DFT results

## hexagonal La6CuSb2 (space group No. 189)
r²SCAN+rVV10 results
occupation n_5s per Sb atom: 1.5
EF-referenced center of mass of the occupied Sb 5s partial DOS: -9.31 eV
occupation n_5p per Sb atom: 3.6
EF-referenced center of mass of the occupied Sb 5p partial DOS: -2.64 eV

## C6H18MnN4Se3Sn (space group P-1)
r²SCAN+rVV10 results
occupation n_2p per N atom: 3.8
VBM-referenced center of mass of the occupied N 2p partial DOS: -6.16 eV
occupation n_1s per H atom: 0.6
VBM-referenced center of mass of the occupied H 1s partial DOS: -6.64 eV
occupation n_3d per Mn atom: 5.2
VBM-referenced center of mass of the occupied Mn 3d partial DOS: -2.25 eV

## orthorhombic Gd2YPt2CuIn3 (space group No. 38)
DFT (r2SCAN) results
occupation n_5d per Pt atom: 9.0
EF-referenced center of mass of the occupied Pt 5d partial DOS: -3.37 eV
occupation n_3d per Cu atom: 9.7
EF-referenced center of mass of the occupied Cu 3d partial DOS: -3.34 eV
occupation n_5s per In atom: 1.2
EF-referenced center of mass of the occupied In 5s partial DOS: -5.83 eV

## Sr2ScAsO6 (space group Fm-3m)
DFT (r2SCAN) results
occupation n_2p per O atom: 5.1
VBM-referenced center of mass of the occupied O 2p partial DOS: -2.33 eV

## hexagonal BiTeBr (bismuth tellurium bromide) (space group No. 186)
r²SCAN+rVV10 results
occupation n_6s per Bi atom: 2.0
VBM-referenced center of mass of the occupied Bi 6s partial DOS: -10.33 eV
occupation n_6p per Bi atom: 2.4
occupation n_5s per Te atom: 1.9
VBM-referenced center of mass of the occupied Te 5s partial DOS: -10.32 eV
occupation n_5p per Te atom: 4.2

## Ag2TeSe3 (space group Immm)
DFT (r2SCAN) results
occupation n_4d per Ag atom: 9.8
EF-referenced center of mass of the occupied Ag 4d partial DOS: -3.86 eV
occupation n_5s per Te atom: 1.9
EF-referenced center of mass of the occupied Te 5s partial DOS: -11.88 eV
occupation n_5p per Te atom: 3.4
occupation n_4p per Se atom: 4.6

## monoclinic CaPb2SnCl8 (space group No. 10)
r²SCAN+rVV10 results
occupation n_6s per Pb atom: 2.0
VBM-referenced center of mass of the occupied Pb 6s partial DOS: -6.58 eV
occupation n_6p per Pb atom: 1.2
occupation n_5s per Sn atom: 2.0
VBM-referenced center of mass of the occupied Sn 5s partial DOS: -4.52 eV
occupation n_5p per Sn atom: 1.3

## CrRh2Zn (space group P4/mmm)
DFT (r2SCAN) results
occupation n_3d per Cr atom: 4.8
EF-referenced center of mass of the occupied Cr 3d partial DOS: -2.32 eV
occupation n_4d per Rh atom: 8.5
EF-referenced center of mass of the occupied Rh 4d partial DOS: -2.81 eV
occupation n_3d per Zn atom: 10
EF-referenced center of mass of the occupied Zn 3d partial DOS: -7.17 eV

## weberite-type Gd3TaO7 (space group No. 20)
DFT (r2SCAN) results
occupation n_2p per O atom: 4.9
VBM-referenced center of mass of the occupied O 2p partial DOS: -2.16 eV

## trigonal CuZnGaF6 (space group No. 163)
DFT (r2SCAN) results
occupation n_4p per Ga atom: 0.6
EF-referenced center of mass of the occupied Ga 4p partial DOS: -8.54 eV
occupation n_2p per F atom: 5.6
EF-referenced center of mass of the occupied F 2p partial DOS: -7.24 eV

## Sc3Ag (space group Imma)
DFT (r2SCAN) results
occupation n_3d per Sc atom: 1.9
EF-referenced center of mass of the occupied Sc 3d partial DOS: -1.07 eV
occupation n_4d per Ag atom: 9.7
EF-referenced center of mass of the occupied Ag 4d partial DOS: -5.29 eV

## La5Ir19P12 (space group P-62m)
DFT (r2SCAN) results
occupation n_5d per La atom: 2.4
EF-referenced center of mass of the occupied La 5d partial DOS: -3.93 eV
occupation n_4f per La atom: 0.3
EF-referenced center of mass of the occupied La 4f partial DOS: -2.70 eV
occupation n_5d per Ir atom: 7.8
EF-referenced center of mass of the occupied Ir 5d partial DOS: -3.95 eV

## RbNaZrO3 (space group C2/c)
DFT (r2SCAN) results
occupation n_4p per Rb atom: 6.0
VBM-referenced center of mass of the occupied Rb 4p partial DOS: -9.50 eV
occupation n_4d per Zr atom: 2.0
VBM-referenced center of mass of the occupied Zr 4d partial DOS: -2.10 eV
occupation n_2p per O atom: 5.0
VBM-referenced center of mass of the occupied O 2p partial DOS: -1.23 eV

## monoclinic Rb2Na3InI6 (space group No. 12)
r²SCAN+rVV10 results
occupation n_4p per Rb atom: 6.0
VBM-referenced center of mass of the occupied Rb 4p partial DOS: -10.54 eV
occupation n_5s per In atom: 2.0
VBM-referenced center of mass of the occupied In 5s partial DOS: -2.75 eV
occupation n_5p per In atom: 1.0
occupation n_5p per I atom: 5.6

## monoclinic Rb2CdZn2S4 (space group No. 12)
r²SCAN+rVV10 results
occupation n_3p per S atom: 5.3
VBM-referenced center of mass of the occupied S 3p partial DOS: -2.19 eV

## tetragonal Y3Cu2Ga (space group No. 123)
DFT (r2SCAN) results
occupation n_4d per Y atom: 2.2
EF-referenced center of mass of the occupied Y 4d partial DOS: -2.04 eV
occupation n_3d per Cu atom: 9.7
EF-referenced center of mass of the occupied Cu 3d partial DOS: -3.18 eV
occupation n_4s per Ga atom: 1.2
EF-referenced center of mass of the occupied Ga 4s partial DOS: -6.42 eV